First-principles data

Crystal & Symmetry & Method & Density of states within about 0.4 eV of the Fermi level [states/eV per atom] \\
\hline
CoNi$_{2}$CuAl$_{4}$ & R-3m & PBEsol & 0.382 \\